Simulation summary

When pyridine adsorbed on bare amorphous HfO2 (coverage 0.84 per nm², intact) is calculated with r2SCAN+rVV10 (remark: one small patch, and a learned potential made the glass), the length of the shortest adsorbate-to-surface N-Hf bond is 2.32 Å and the largest change in C-N bond length on adsorption is 0.012 Å.